Simulation summary

Calculations on VTaZrSi₆ (P2, no. 3) with r²SCAN yield an average distance d_avg from Ta to the 10 nearest atoms of 2.710 Å and an average distance d_avg from V to the 10 nearest atoms of 2.676 Å.